compound	case	theory	remark	result
HCO adsorbed on the N-terminated (10-11) surface of ε-TaN	-	rev-vdW-DF2	this method missed its lab check	energy of formation from CH4(g), H2O(g) and H2(g) -0.61 eV
CCHCHCO adsorbate on Mo(110)	-	RPBE//rev-vdW-DF2	the same calculation in rev-vdW-DF2 missed its lab check	energy of formation from CH4(g), H2O(g) and H2(g) 4.33 eV
interstitial O2 in amorphous Ga-Zn-O (Ga:Zn = 2:1)	adjacent to a void, where the 0 charge state is a spin-triplet O2 molecule with one O coordinated to Zn at 2.34 Å and the other to no cation, EF at the conduction band edge, with respect to gaseous O2	hybrid DFT (HSE06)	a learned potential made the glass; not checked against measurements, and a related check on crystals missed; without dispersion; one site in one model	E_form, charge state -1 0.02 eV; E_form, charge state -2 -0.65 eV
interstitial O in amorphous In-Ga-Zn-O with an In:Ga:Zn atomic ratio of 3:2:1	at a site where it rests at charge 0 as a peroxide ion, with O bonded to Ga at 1.94 Å, Ga at 2.00 Å, and O bonded to Zn at 1.97 Å, Zn at 2.35 Å, Fermi level at the conduction band minimum, against ½O2	HISS	a learned potential made the glass; not checked against measurements, and a related check on crystals missed; a single hole may be bound too weakly; one site in one model	E_form, charge state -1 -0.04 eV
hole-induced peroxide defect (self-trapped holes, net charge +2) in amorphous In-Ga-Zn oxide of atomic ratio In:Ga:Zn = 1:3:6	on atoms within a few Å of an O site at the top of the valence band, originally bonded to Zn at 1.93 Å, Zn at 2.02 Å, Zn at 2.03 Å, Zn at 2.13 Å, Fermi level at the conduction band minimum, against the perfect film	HISS	a learned potential made the glass; not checked against measurements, and a related check on crystals missed; one site in one model	E_form, charge state +2 3.89 eV
CH2C(O)CHC(CH2)O on the (0001) surface of ruthenium precovered with 3.9 oxygen atoms per nm²	supercell area of 1.02 nm²	r2SCAN+rVV10//rev-vdW-DF2	the same calculation in rev-vdW-DF2 missed its lab check on clean surfaces	energy of formation from CH4(g), H2O(g) and H2(g) 4.52 eV; ΔΔE_ads vs. clean surface (positive = weaker binding) 0.52 eV
oxygen interstitial defect in a-Ga-Zn-O, Ga/Zn = 1/2	site whose q = 0 relaxed structure is a peroxide, cation distances 1.95 Å (Ga), 2.07 Å (Zn) and 2.25 Å (Zn) for one O, 2.07 and 2.09 Å (both Zn) for the other, n-type limit with EF at the CBM, ½O2 reservoir	DFT (r2SCAN)	a learned potential made the glass; not checked against measurements, and a related check on crystals missed; a single hole may be bound too weakly; one site in one model	E_form, charge state -1 -0.72 eV
CH3N(CH3)NH* on Hf/N-terminated HfN(100)	-	rev-vdW-DF2	this method missed its lab check; the program warned about an electronic state	energy of formation from CH4(g), NH3(g) and H2(g) 1.49 eV
N dopant at the O site of amorphous Ga-Zn-O with cation ratio Ga:Zn = 1:1	O site originally coordinated by Ga (1.91 Å) and three Zn (1.98, 2.00, 2.02 Å), EF at the CBM, referenced to ½N2 and ½O2	DFT (r2SCAN)	a learned potential made the glass; not checked against measurements, and a related check on crystals missed; a single hole may be bound too weakly; one site in one model	E_form, charge state 0 4.70 eV
an O vacancy near the interface of amorphous Al2O3 on amorphous In3GaZn2O8	1.2 Å into the amorphous Al2O3 from interface 1, at a site bonded to 3 Al, Fermi level at the VBM of amorphous In3GaZn2O8, against O2 molecules	HISS	one site in one model; not converged with the cell's size; a lower structure may be missing; not checked against measurements	E_form(q = +2) -2.52 eV
CH3CHCH adsorbed on the Si-terminated C54 TiSi2(111) surface	-	r2SCAN+rVV10//rev-vdW-DF2	the same calculation in rev-vdW-DF2 missed its lab check	reaction energy of formation from gaseous CH4 and gaseous H2 2.62 eV
SiCl2CH2CHCH2 adspecies on the Si-terminated (011) surface of PtSi (cell axes b < a < c)	-	r2SCAN+rVV10//rev-vdW-DF2	the same calculation in rev-vdW-DF2 missed its lab check	formation energy w.r.t. CH4(g) + SiH4(g) + HCl(g) + H2(g) -0.91 eV
CH3CH2C adsorbed on the Si-terminated Mo3Si(110) surface	-	rev-vdW-DF2	this method missed its lab check	reaction energy of formation from gaseous CH4 and gaseous H2 2.31 eV
cyclo-C(C)CCHCHCH_ads at the Al/Sc-terminated Al3Sc(111) surface	-	RPBE//rev-vdW-DF2	the same calculation in rev-vdW-DF2 missed its lab check	reaction energy of formation from gaseous CH4 and gaseous H2 9.16 eV
SiH3SiH2 adsorbed on the Si-terminated Mo5Si3(110) surface	-	RPBE//rev-vdW-DF2	the same calculation in rev-vdW-DF2 missed its lab check	reaction energy of formation from gaseous SiH4 and gaseous H2 -0.67 eV
atomic H adsorbed on Rh(111) precovered with 1.9 (EtCp) per nm²	1.57 nm² cell	RPBE//rev-vdW-DF2	the same calculation in rev-vdW-DF2 missed its lab check on clean surfaces	formation energy relative to H2(g) -0.31 eV
N dopant at the O site of amorphous In-Zn-O with cation ratio In:Zn = 2:1	mean of 6 sites, defect anion surrounded by 3 In and 1 Zn, Fermi energy at the conduction band edge, with respect to 1/2 N2 and 1/2 O2	hybrid DFT (HSE06)	a learned potential made the glass; not checked against measurements, and a related check on crystals missed	E_form, charge state -1 4.28 eV
interstitial F in amorphous In-Ga-Zn oxide (In:Ga:Zn = 1:1:4)	mean over sites, Fermi level at the conduction band minimum, against ½F2	HISS	a learned potential made the glass; not checked against measurements	E_form, charge state -1 -3.74 eV
interstitial H in a-InGaZnO4 at a reduced density of 4.75 g/cm³	averaged over sites, EF = CBM, ½H2 reference	DD-PBE0	a learned potential made the glass; not checked against measurements	E_form, charge state +1 0.11 eV; defect formation energy ΔEf(q = -1) with q = -1 limited to hydride geometries 0.07 eV
N dopant at the O site of amorphous In-Zn-O with cation ratio In:Zn = 1:1	O site originally coordinated by Zn (1.97 Å) and three In (2.17, 2.17, 2.22 Å), EF at the CBM, referenced to ½N2 and ½O2	hybrid DFT (HSE06)	a learned potential made the glass; not checked against measurements, and a related check on crystals missed; one site in one model	E_form, charge state +1 5.44 eV; E_form, charge state -1 4.43 eV
N dopant at the O site of amorphous In-Ga-O with cation ratio In:Ga = 1:1	O site originally coordinated by Ga (2.02 Å) and three In (2.09, 2.17, 2.33 Å), EF at the CBM, referenced to ½N2 and ½O2	DD-PBE0	a learned potential made the glass; not checked against measurements, and a related check on crystals missed; one site in one model	E_form, charge state +1 6.45 eV; E_form, charge state -1 2.69 eV
Ti(N(CH3)2)2(NH)Cl adsorbed on N/Ti-terminated TiN(100)	-	optB88-vdW//rev-vdW-DF2	the same calculation in rev-vdW-DF2 missed its lab check	formation energy referenced to solid Ti and gas-phase CH4, NH3, HCl and H2 -2.79 eV
atomic Co adsorbed on Si-terminated CoSi2(111) precovered with 16.1 Si per nm²	supercell area of 1.12 nm²	rev-vdW-DF2	this method missed its lab check on clean surfaces	formation energy against Co(s) 0.42 eV; ΔΔE_ads vs. clean surface (positive = weaker binding) 0.66 eV
BCl2 adsorbate on Ir(111)	-	RPBE//rev-vdW-DF2	the same calculation in rev-vdW-DF2 missed its lab check	energy of formation from HCl(g), BH3(g) and H2(g) -2.19 eV
Ni(Me-amd) adsorbed on Al/Ni-terminated NiAl(110)	Me-amd: N,N'-dimethylacetamidinate	optB88-vdW//rev-vdW-DF2	the same calculation in rev-vdW-DF2 missed its lab check	formation energy referenced to solid Ni and gas-phase CH4, NH3 and H2 3.68 eV
Zn(acac) adsorbed on Co(0001)	acac: acetylacetonate	optB88-vdW//rev-vdW-DF2	the same calculation in rev-vdW-DF2 missed its lab check; some starts fell apart, so it may be short-lived	formation energy referenced to solid Zn and gas-phase CH4, H2O and H2 3.64 eV
Cl dopant at the O site of amorphous In-Zn-O with cation ratio In:Zn = 1:2	at an O site originally bonded to Zn at 2.02 Å, In at 2.09 Å, In at 2.13 Å, Zn at 2.22 Å, Fermi level at the conduction band minimum, against ½Cl2 and ½O2	hybrid DFT (HSE06)	a learned potential made the glass; not checked against measurements; one site in one model; may include the glass's own relaxation	E_form, charge state +1 1.60 eV
adsorbed CH2N on Si-terminated tetragonal WSi2(112)	-	RPBE//rev-vdW-DF2	the same calculation in rev-vdW-DF2 missed its lab check	energy of formation from CH4(g), NH3(g) and H2(g) 1.59 eV
CHCHCHCC adsorbed on Al-terminated Al3Ta(110)	-	RPBE//rev-vdW-DF2	the same calculation in rev-vdW-DF2 missed its lab check	reaction energy of formation from gaseous CH4 and gaseous H2 7.84 eV
interstitial F in amorphous In-Ga-Zn-O with an In:Ga:Zn atomic ratio of 3:1:1	site of a three-coordinate fluoride anion at charge -1, F bound to two In atoms at 2.17 and 2.21 Å and one Ga at 2.18 Å, Fermi energy at the conduction band edge, with respect to ½F2	HISS	a learned potential made the glass; not checked against measurements; one site in one model	E_form, charge state -1 -3.33 eV
SiBrI/ScSi(010) (Sc/Si-terminated, axis convention c < a < b)	-	RPBE//rev-vdW-DF2	the same calculation in rev-vdW-DF2 missed its lab check; some starts fell apart, so it may be short-lived	formation energy w.r.t. HBr(g) + SiH4(g) + HI(g) + H2(g) -2.57 eV
interstitial O in amorphous In-Ga oxide (In:Ga = 3:1)	at a site where it rests at charge 0 as a peroxide ion, with O bonded to In at 2.09 Å, In at 2.23 Å, and O bonded to In at 2.20 Å, In at 2.22 Å, Fermi level at the conduction band minimum, against ½O2	DD-PBE0	a learned potential made the glass; not checked against measurements, and a related check on crystals missed; one site in one model	E_form, charge state 0 0.97 eV; E_form, charge state -2 -0.66 eV